[rev-vdW-DF2] overall reaction HfI4(g) + 4 SiH4(g) = HfSi2(s) + 2 SiI2(g) + 8 H2(g) (remark: this method missed its lab check, putting depositions too far uphill): ΔE_elec of reaction = 2.66 eV, Gibbs free energy of reaction at 200 °C and 1 bar partial pressure of each gas = -0.40 eV, Gibbs free energy of reaction at 300 °C and 1 bar partial pressure of each gas = -0.97 eV, Gibbs free energy of reaction at 400 °C and 1 bar partial pressure of each gas = -1.56 eV
[PBEsol ΔSCF on r2SCAN+rVV10 geometries] Ge(100)-(2×1) with one OH and one H coadsorbed on each dimer in a non-alternating arrangement along the row, O atom (in HO4Ru; bonded to Ru, and to Ge of the surface) of reacted RuO4 (turned into HO4Ru (with H from the slab, on Ge)), adsorption density 0.78 nm⁻² (remark: its lab check passed, but had no case like this; other products may be lower): O 1s binding energy (referenced to the vacuum level of the adsorbate-free surface, calibrated to one measured line) = 534.78 eV
[binary-encounter-Bethe (BEB) theory on Hartree-Fock orbitals with an ωB97M-V threshold] gaseous PMe2(SiMe3), name: dimethyl(trimethylsilyl)phosphine (remark: not checked against measurements): electron energy at the ionization cross section maximum = 68 eV
[HSE06-D3(BJ)//r2SCAN+rVV10] chlorinated α-Al2O3(0001) with terminal Cl at 5.1 nm⁻² and bridging OH at 5.1 nm⁻², reaction O-H* + Ti(OiPr)4 → O-Ti(OiPr)3* + iPrOH (first ligand exchange), 1.37 nm² surface cell (remark: r2SCAN+rVV10 missed its lab check on barriers; a higher saddle may lie on the way; a lower path may exist; the saddle covers only a later part of the step; the saddle covers only part of the step): reverse activation energy from the adsorbed products = 2.38 eV
[GGA-PBEsol] wurtzite ZnO [P63mc], interstitial Pt, in the lowest form on its migration path (remark: a rival form or path lies close; not checked against measurements): lowest principal value of the force dipole tensor at defect charge q = 0 (positive when it dilates the crystal) = 13.1 eV, second-largest principal component of the elastic dipole tensor for charge state 0 (positive if the defect expands the lattice) = 18.2 eV, largest principal value of the elastic dipole tensor in charge state 0 (positive for lattice expansion) = 20.5 eV
[r2SCAN+rVV10] β-Si3N4(0001) slab with 6.0 NH2 and 6.0 NH surface sites per nm², reaction N-SiH2(NEt2)* + NH2 → N-SiH2(NEtCHMe)* + NH3 (hydrogen abstraction by a radical; following N-H* + SiH2(NEt2)2 → N-SiH2(NEt2)* + HNEt2; the grafted Si is bonded to one NH of the surface), 1.50 nm² supercell: change in zero-point energy from the adsorbed initial state to the transition state = -0.05 eV, ZPE(TS) − ZPE(separated reactants) = -0.01 eV, zero-point contribution to the reaction energy, with reactants and products each at infinite separation = 0.04 eV
[HSE06 hybrid DFT] beta-Ga2O3 [C2/m], hafnium-vacancy pair (Hf_Ga–Vac_Ga), charge 0, spin 1, on the Ga site with 4 O at a mean 1.84 Å and the Ga site with 4 O at a mean 1.84 Å, about C2h symmetry, nucleus: Ga with 6 O at 1.92 to 2.08 Å, 1.98 Å from the atom with the most spin, mean of 4 alike: C_Q(⁶⁹Ga) = 12.6 MHz, EFG asymmetry (V_xx − V_yy)/V_zz = 0.19, spin density integrated over the atom's Voronoi cell = -0.007 electrons, PAW-sphere s spin population of the atom = -0.005 electrons, PAW-sphere p spin population of the atom = -0.007 electrons, d-projected spin magnetization within the atom's PAW sphere = 0.001 electrons
[PW6B95-D3(BJ)//ωB97X-D3(BJ)] the product complex of the gas-phase protolysis Ir(cod)Cp + CH3OH → Ir(CH3O)(cod) + CpH, singlet; cod: 1,5-cyclooctadiene (remark: not checked against measurements): relative enthalpy at 298 K (vs. separated reactants) = 86.0 kJ mol⁻¹
[r2SCAN ΔSCF on r2SCAN+rVV10 geometries] clean Si(100)-p(2×2) with buckled dimers, F atom (bonded to Ta; F-Ta 1.88 Å; one of 3 alike) of intact adsorbed TaF5, adsorption density 0.85 nm⁻² (remark: not checked against measurements; partly dissociated, with a bond stretched by over 18%; less sure, as electrons probably drifted into a level that the hole pulls down): ΔBE F 1s vs. gaseous TaF5 reference averaged over 5 F atoms bonded to Ta = -2.53 eV, core-hole screening (final-state) term of the F 1s shift relative to F bonded to Ta in gaseous TaF5, a 5-atom average = -2.18 eV
[HSE06 hybrid DFT] interstitial-type O defect near the interface of an orthorhombic HfO2(100) layer on non-crystalline SiO2, located 0.5 Å from interface 1 within a-SiO2, at q = +1 bonded to 1 Hf + 1 O, at q = -2 bonded to 1 Hf + 1 Si (remark: one site in one model; this method missed its lab check): isotropic part of the 17O hyperfine tensor at the atom with the largest spin, charge state +1 = -49.6 MHz
[PBEsol ΔSCF on r2SCAN+rVV10 geometries] clean Ta(110) surface, surface Ta atom (bonded to 10 Ta, and to Ga of the adsorbate; level with the adsorbate-free surface's top heavy atom; one of 2 alike) beside reacted GaMe3 (split into CH3Ga (on Ta) and 2 × CH3 (on Ta)), adsorption density 0.81 nm⁻² (remark: its lab check passed, but had no case like this; other products may be lower): Ta 4f7/2 core-level binding energy (CLBE, Fermi-level reference, aligned to one measured peak) = 21.75 eV, Ta 4f7/2 binding energy shift relative to the substrate peak = 0.18 eV
[LAK on r2SCAN geometries] amorphous In-Ga oxide (In:Ga = 3:1), In atom (with a share of the trapped electrons; neighbours O at 2.14, 2.31, 2.31 and 2.45 Å; nearest metal In at 2.91 Å; 4.28 Å from the defect) at interstitial H (charge -1; as a hydroxyl; nearest metals Ga at 2.7 Å, Ga at 2.7 Å, In at 2.8 Å, In at 2.8 Å and Ga at 3.2 Å) (remark: such values missed their lab check, which had only other elements; a learned potential made the glass; metals trap two of the electrons, and in HSE06 such forms are almost never as stable as charge +1; includes a lasting rearrangement of the glass; the sign means little, as η is near 1): ¹¹⁵In quadrupolar coupling constant C_Q = -338 MHz, electric-field-gradient (EFG) asymmetry η = 0.97
[LAK ΔSCF on r2SCAN geometries] amorphous Al2O3 sandwiched between Mo(110) electrodes with 6.2 additional O atoms/nm², O atom (bonded to 3 Al at 1.76 to 1.83 Å; 2.5 Å from the defect's centre; 3.3 Å into the amorphous Al2O3 from the electrode's outer plane) at an O vacancy (3.7 Å into the amorphous Al2O3 from the electrode's outer plane) in a stack (remark: atoms' shifts narrowly missed their lab check; one small model of the interface; the stack has a lower, rebuilt form; the oxide's binding energies are probably too high): O 1s XPS peak position in binding energy (E_F = 0, calibrated to one measured peak) = 532.13 eV
[r2SCAN meta-GGA] amorphous phase of In-Ga-Zn-O with 10:1:1 cation stoichiometry, O atom (bonded to 4 In; 3.13 Å from the defect) at interstitial H (charge -1; as H on metal; nearest metals In at 1.8 Å, In at 2.8 Å, Zn at 2.9 Å, Ga at 3.2 Å and In at 3.2 Å) (remark: such values missed their lab check; a learned potential made the glass; usually not the lowest form at this charge; includes a lasting rearrangement of the glass): ¹⁷O quadrupolar coupling constant C_Q = -1.74 MHz, electric-field-gradient (EFG) asymmetry η = 0.24
[PBEsol on rescaled r2SCAN geometries] Al3Hf [I4/mmm], free-standing 1.49 nm diameter [100] nanowire, D022 structure, 40 atoms per repeat, as Al30Hf10 (remark: this method missed its lab check on elements' work functions; partly reconstructed from the ideal cut): Φ = 3.91 eV
[transition-state theory on HSE06-D3(BJ)//r2SCAN+rVV10] otherwise clean GaP(110), reaction Cl* + H* → HCl(g) (recombinative desorption) at two top atoms that face each other across a trough (Ga-Cl and P-H), 1.25 nm² cell (remark: r2SCAN+rVV10 missed its lab check on barriers; the products lie above the transition state; the saddle may be that of another motion): common logarithm of the barrier-crossing rate coefficient in s⁻¹ at 400 °C = 6.1, common logarithm of the barrier-crossing rate coefficient in s⁻¹ at 550 °C = 7.6, common logarithm of the barrier-crossing rate coefficient in s⁻¹ at 700 °C = 8.5
[rev-vdW-DF2] Ir(CH2CHCH2)3 on NH/Ir(111) at a precoverage of 5.6 NH/nm², surface cell area 1.61 nm² (remark: this method missed its lab check on clean surfaces; the layer has a lower arrangement that the search missed; the search may have missed a lower arrangement of the layer): energy of adsorption (negative = exothermic) = -0.77 eV
[PBEsol + non-self-consistent spin-orbit coupling on rescaled r2SCAN geometries] OsAl intermetallic [Pm-3m], unsupported nanowire of diameter 1.17 nm with its axis along [100], made, 24 atoms per unit cell, composition Al12Os12, T = 300 K, transport along the wire axis (remark: not checked against measurements; functionals differ widely on its moments; run without spin, though it may be magnetic): ballistic conductance G_b with E_F shifted by -0.2 eV = 12.7 G₀, ballistic conductance G_b with E_F shifted by -0.1 eV = 11.5 G₀, ballistic conductance G_b with E_F shifted by +0.1 eV = 9.23 G₀, ballistic conductance G_b with E_F shifted by +0.2 eV = 9.24 G₀
[r2SCAN on HSE06 geometries] cubic Y2O3 [Ia-3], antimony-on-yttrium substitution, charge +1, spin 1/2, on the Y site with 6 O at a mean 2.28 Å, about C3 symmetry, nucleus: Sb with 6 O at 2.12 to 2.22 Å, part of the defect and with the most spin (remark: this charge is never the stable one; the isotropic part lacks core polarization; in a test radical the isotropic part was over 25% off the all-electron value): isotropic ¹²¹Sb hyperfine coupling constant = 15531 MHz, anisotropic ¹²¹Sb hyperfine constant b (A∥ = a + 2b) = 23.2 MHz
[r2SCAN meta-GGA] CdTe (cadmium telluride) [F-43m], one-dimensional strain normal to (100), laterally clamped (remark: past the first instability in r2SCAN): ρv² of the slowest elastic wave at 27% elongation = 0.3 GPa, ρv² of the slowest elastic wave at 30% elongation = -4.0 GPa, ρv² of the slowest elastic wave at 33% elongation = -13.1 GPa, ρv² of the slowest elastic wave at 39% elongation = -18.5 GPa
[r2SCAN meta-GGA] underdense amorphous InGaZnO4 of density 5.53 g/cm³, O atom (bonded to 1 In and 2 Ga; 3.48 Å from the defect) at interstitial H (charge +1; as a hydroxyl; nearest metals In at 2.5 Å, In at 2.6 Å, Ga at 2.9 Å, In at 3.2 Å and In at 3.5 Å) (remark: not checked against measurements; a learned potential made the glass; without the cell's charged background, about 0.2 eV higher per unit of positive charge; with the core hole its sign may differ): initial-state ΔBE(O 1s) vs. the O mean in the defect-free film = 0.91 eV, O 1s binding energy shift in the initial-state approximation, relative to the same atom without the defect = 0.07 eV
[ωB97X-D3(BJ)] the gas-phase oxidative addition MoHCp(CO)2 + SiH2Cl2 → MoH(SiH2Cl)CpCl(CO)2: ΔS‡(298 K, 1 bar) relative to separated reactants on the singlet surface = -190.1 J/(mol K), ΔZPVE from the separated reactants to the singlet TS = 6.5 kJ mol⁻¹
[PBE0-D3(BJ)//ωB97X-D3(BJ)] the gas-phase dissociative ionization e⁻ + ZnEt(SMe) → ZnEt + SMe⁺ (rearranged) + 2 e⁻ (remark: not checked against measurements): minimum energy thermochemically required for the reaction at 0 K = 11.25 eV
[r2SCAN meta-GGA] O vacancy with added S near the interface of HfO2/SiO2 on Si0.75Ge0.25(001) strained to Si, in amorphous SiO2, 0.1 Å from interface 1, where SiO2 meets the top (001) surface of Si0.75Ge0.25 (remark: one site in one model; not checked against measurements): passivation reaction energy (negative if exothermic) exchanging atoms with orthorhombic S8 (Fermi level at mid-gap of Si0.75Ge0.25) = -0.91 eV, passivation reaction energy (negative if exothermic) from H2S, releasing H2 (Fermi level at mid-gap of Si0.75Ge0.25) = -0.63 eV